RPBE//rev-vdW-DF2 gives the reaction Ir(CH2CH)(C2H4)* → Ir(CH2CH)* + C2H4* on Ir(100) (remark: this method puts whole depositions too far uphill) a ΔE of reaction with adsorbates at infinite separation of 0.36 eV.

r2SCAN+rVV10//rev-vdW-DF2 gives adsorbed CH3C(CH)O → adsorbed CH2C(CH)O + adsorbed H on η2-CuAl(001) with Al/Cu termination, lattice axes labelled so that b < c < a (remark: not checked against measurements) a ΔE of reaction with adsorbates at infinite separation of 0.31 eV.

rev-vdW-DF2//r2SCAN+rVV10 gives the ligand transfer O* + SF4 → O-SF3* + F*, which hands F to a top Co atom (originally bonded to 5 O) on CoO (100) surface, no adsorbates (surface area of 1.42 nm² per cell) (remark: not checked against measurements; includes a rearrangement of the surface) a ΔE from the separated reactants to the product of -1.26 eV.

optB88-vdW//rev-vdW-DF2 gives the reaction CHNC* → CH* + CN* on Co/Si-terminated CoSi2(110) (remark: not checked against measurements) a ΔE of reaction with adsorbates at infinite separation of -0.17 eV.

optB88-vdW//rev-vdW-DF2 gives the reaction Ti(N(CH3)2)2(Cp)* → Ti(N(CH3)2)(Cp)* + N(CH3)2* on Si/Ti-terminated C54-TiSi2(131) (axes a < b < c) (remark: this method puts whole depositions too far uphill) a ΔE of reaction with adsorbates at infinite separation of -0.52 eV.

rev-vdW-DF2 predicts that the reaction CHCHNH2* → CHCHNH* + H* on Al-terminated Ni2Al3(10-11) (remark: not checked against measurements) has a ΔE of reaction with adsorbates at infinite separation of -0.63 eV.

r2SCAN+rVV10 gives the reaction GeH3* → GeH2* + H* (decomposition of an adsorbed fragment; the group's H moves to a surface Si atom that is three or more bonds from its site) at the two atoms of one dimer (Si-GeH3 and Ge-H) on otherwise clean Si(001)-2×1 (2.36 nm² cell) (remark: not checked against measurements; a bare dimer is flat rather than buckled in some state) a reaction energy of 0.32 eV and a ΔE_r to the product at the lowest-energy site found of -1.04 eV.

r2SCAN+rVV10//rev-vdW-DF2 predicts that *SiF2I → *SiFI + *F on the Si/Ti-terminated Ti5Si3(0001) facet (remark: not checked against measurements; run without spin, with rev-vdW-DF2's change with spin added; the program warned about an electronic state) has a ΔE of reaction with adsorbates at infinite separation of -1.08 eV.

optB88-vdW//rev-vdW-DF2 predicts that Ru(cyclo[CH2CHCHCHCHCH])* ⟶ Ru* + cyclo[CH2CHCHCHCHCH]* over ruthenium(10-15) with a preadsorbed O density of 11.8 nm⁻² (in-plane cell area 1.35 nm²) (remark: this method puts whole depositions too far uphill; the layer rearranges into a higher form than its reference, and a lower one may exist; an adsorbed state may be short-lived; the search may have missed a lower arrangement of the layer) has a ΔE of reaction with adsorbates at infinite separation of 0.06 eV.

RPBE//rev-vdW-DF2 predicts that *SiCl2 → *SiCl + *Cl over Rh(100) (remark: not checked against measurements) has a ΔE of reaction with adsorbates at infinite separation of -1.23 eV.

r2SCAN+rVV10 predicts that the etch step (*O)3Si(OH) + HF(g) + NH3(g) → (*O)3SiF + H2O(g) + NH3(g) (HF replacing OH, with NH3 as the proton's relay) on amorphous SiO2 with 1.4 free OH per nm² (at the Si that starts bonded to O at 1.62, O at 1.64, O at 1.64 and O at 1.66 Å, whose 1.62 Å bond breaks, 1.45 nm² cell) (remark: not checked against measurements; one patch of a glass that a learned potential made; one site of one small amorphous model; other bonds change too; the surface is metastable, as it has a lower form) has a reaction energy from separated reactants to separated products of -0.42 eV.

rev-vdW-DF2 gives CH3N* → CH3* + N* on the Al-terminated NiAl(100) surface (remark: not checked against measurements) a ΔE of reaction with adsorbates at infinite separation of -0.91 eV.

r2SCAN+rVV10 predicts that the reaction Si2H5* + H* → SiH2* + SiH4(g) (elimination from an adsorbed fragment; the group's SiH3 leaves with the other site's H, and its Si atom bonds to that site) at the two atoms of one dimer (Ge-Si2H5 and Ge-H) on Ge(001)-(2×1):H surface, apart from the reacting sites (A = 2.56 nm² per surface cell) (remark: not checked against measurements) has a reaction energy to the separated products of 1.19 eV, a reaction energy with products still adsorbed of 0.95 eV and an energy needed to release the adsorbed product into the gas phase of 0.24 eV.

r2SCAN on r2SCAN+rVV10 geometries predicts that the reaction Si-Si + H2 → Si-H + H-Si of one molecule with one Si-Si bond in amorphous SiOₓ with x = 1.75 (modelled as Si40O70) (mean over 2 typical bonds) (remark: the same calculation in r2SCAN+rVV10 missed its lab check on reaction energies; the glass is a bond-switching model; many such bonds gave no path) has an energy change on reaction, starting from the free gas and the gas-free glass (negative when favoured) of 0.37 eV.

HSE06-D3(BJ)//r2SCAN+rVV10 predicts that the etch step (*N)3Si(NH2) + HCl(g) → (*N)2SiCl(NH2) + *NH (HCl breaking the Si-N back bond) on amorphous Si3N4 with 4.3 NH2 and 4.3 NH per nm² (Si site with initial Si–N bond lengths of 1.73, 1.73, 1.79 and 1.79 Å, cell area 1.16 nm²) (remark: not checked against measurements; one patch of a glass that a learned potential made; one site of one small amorphous model; the surface is metastable, as it has a lower form) has a lowest reaction energy found among the sites, separated reactants to product of -1.45 eV.

rev-vdW-DF2//r2SCAN+rVV10 gives the reaction AlMe3 → AlMe2* + Me* (dissociative adsorption) on bare Cu2O(111) (in-plane supercell area of 1.24 nm²) (remark: not checked against measurements; the reference surface relaxed to a lower form) a ΔE_rxn (separated reactants → product) of -2.56 eV.

r2SCAN+rVV10 predicts that the reaction O-H* + SnEt4 → O-SnEt3* + C2H6 (first ligand exchange) on hydroxylated rutile SnO2(110), with 4.7 terminal OH and 4.7 bridging OH per nm² (1.29 nm² cell) (remark: not checked against measurements; other bonds change too; sensitive to the slab's thickness) has a reaction energy from separated reactants to separated products of -1.27 eV, a reaction energy to the adsorbed product state, referenced to the separated reactants, before desorption of -1.52 eV and an energy needed to release the adsorbed product into the gas phase of 0.25 eV.

RPBE//rev-vdW-DF2 predicts that *SiH4 → *SiH3 + *H on Mo(110) predosed with iodine to 6.2 atoms nm⁻² (in-plane cell area 1.12 nm²) (remark: not checked against measurements; the layer rearranges into a higher form than its reference, and a lower one may exist; it may split as it lands; an adsorbed state may be short-lived) has a ΔE of reaction with adsorbates at infinite separation of -0.93 eV.

RPBE//rev-vdW-DF2 predicts that the elementary step SiH3Cl* → SiH3* + Cl* on tetragonal MoSi2(112) (Si termination) with (CH3)3CN pre-adsorbed at 2.4 per nm² (in-plane cell area 1.65 nm²) (remark: not checked against measurements) has a ΔE of reaction with adsorbates at infinite separation of -0.18 eV.

r2SCAN+rVV10//rev-vdW-DF2 gives the reaction Zr(cyclo[C(CH2)CHCHCHCH])(MeCp)* → Zr(MeCp)* + cyclo[C(CH2)CHCHCHCH]* on Al-terminated D023-ZrAl3(110) (remark: this method puts whole depositions too far uphill) a ΔE of reaction with adsorbates at infinite separation of -0.55 eV.

rev-vdW-DF2//r2SCAN+rVV10 predicts that the reaction O-H* + O-SiCl3* → (O)2SiCl2* + HCl (later ligand exchange; following O-H* + SiCl4 → O-SiCl3* + HCl; the grafted Si is bonded to two O and one OH of the surface) on (001) surface of monoclinic HfO2, hydroxylated with 7.6 bridging OH per nm² (in-plane supercell area of 1.06 nm²) (remark: not checked against measurements) has a reaction energy to the separated products of 0.35 eV, a ΔE_rxn to the adsorbed products, prior to product desorption of -0.13 eV and an energy change on desorption of the product molecule (adsorbed → gas) of 0.48 eV.

RPBE//rev-vdW-DF2 predicts that the reaction Hf(N(CH3)2)2(NH3)(Cp)* → Hf(HN(CH3)2)(N(CH3)2)(NH2)(Cp)* on Hf/N-terminated HfN(100) (remark: this method puts whole depositions too far uphill) has a ΔE of reaction with adsorbates at infinite separation of -0.65 eV.

HSE06-D3(BJ)//r2SCAN+rVV10 predicts that the etch step (*Si)2SiBr2 + Br2(g) → (*Si)SiBr3 + *SiBr (Br2 breaking the Si-Si back bond; once the site has reacted with 1 Br2) on Si(100)-(2×1) passivated with one Br per dimer atom (two per dimer) (surface area of 1.18 nm² per cell) (remark: not checked against measurements; a ligand bridges two atoms, which the equation doesn't show; includes the strain of a crowded layer; one ligand starts as a bridge to another atom; other bonds change too) has a ΔE from the separated reactants to the product of -1.37 eV.

rev-vdW-DF2 predicts that the dissociation of adsorbed Si3H8 into adsorbed SiH3SiH2SiH2 and H on CH2CHCH2-precovered Ni/Si-terminated NiSi(111) (1.7 CH2CHCH2/nm²) (in-plane cell area 1.16 nm²) (remark: not checked against measurements) has a ΔE of reaction with adsorbates at infinite separation of -1.23 eV.

r2SCAN+rVV10//rev-vdW-DF2 gives the reaction RuCl3* → RuCl2* + Cl* on Al/Ru-terminated RuAl(110) (remark: this method puts whole depositions too far uphill; the slab's lower magnetic state isn't used) a ΔE of reaction with adsorbates at infinite separation of -0.44 eV.

PBE0-D3(BJ) on r2SCAN+rVV10 geometries gives the reaction Te-O + NH3 → Te-NH2 + H-O of one molecule with one Te-O bond in non-crystalline TeO2 (scission of a representative 1.99 Å bond, with 4 O around the attacked tellurium and 2 Te subtending 126° at the leaving oxygen) (remark: the same calculation in r2SCAN+rVV10 missed its lab check on reaction energies; a learned potential made the glass; other bonds change too) an energy change on reaction, starting from the free gas and the gas-free glass (negative when favoured) of 0.71 eV.

PBE0-D3(BJ) on r2SCAN+rVV10 geometries gives the reaction Si-O + H2S → Si-SH + H-O of one molecule with one Si-O bond in porous organosilicate glass (SiCOH) with two methyl groups to three Si (modelled as Si27C18O45H54) (at one 1.63 Å bond picked for a low transition state, with the attacked Si bonded to 3 O and 1 C, and the leaving O to 2 Si at an angle of 144° to the bond) (remark: the same calculation in r2SCAN+rVV10 missed its lab check on reaction energies; the glass is a bond-switching model) an energy change on reaction, starting from the free gas and the gas-free glass (negative when favoured) of 0.26 eV.

RPBE//rev-vdW-DF2 predicts that CH3CHCHC(CH3)O* → CH3CCHC(CH3)O* + H* on θ-CuAl2(101) (Al/Cu-terminated) (remark: not checked against measurements; the surface itself rearranges) has a ΔE of reaction with adsorbates at infinite separation of 0.84 eV.

RPBE//rev-vdW-DF2 gives SiHBr* → SiH* + Br* on the Si-terminated Mo5Si3(110) surface (remark: not checked against measurements) a ΔE of reaction with adsorbates at infinite separation of -0.31 eV.

optB88-vdW//rev-vdW-DF2 gives the elementary step hfac* + H2O2* → H(hfac)* + OOH* over Cu(111) (Hhfac: hexafluoroacetylacetone (enol), hfac: hexafluoroacetylacetonate) (remark: not checked against measurements) a ΔE of reaction with adsorbates at infinite separation of 0.00 eV.

r2SCAN+rVV10//rev-vdW-DF2 predicts that the surface reaction Ta(CH3O)5(NH)(ads) + H(ads) → Ta(CH3O)4(NH)(ads) + CH3OH(ads) on N-terminated ε-TaN(10-11) (remark: this method puts whole depositions too far uphill) has a ΔE of reaction with adsorbates at infinite separation of 0.51 eV.

r2SCAN on r2SCAN+rVV10 geometries gives the reaction Ge-Se + NH3 → Ge-NH2 + H-Se of one molecule with one Ge-Se bond in non-crystalline GeSe (3 typical bonds, averaged) (remark: the same calculation in r2SCAN+rVV10 missed its lab check on reaction energies; a learned potential made the glass; many such bonds gave no path; at some sites the attacked bond doesn't fully break) an energy change on reaction, starting from the free gas and the gas-free glass (negative when favoured) of 1.53 eV.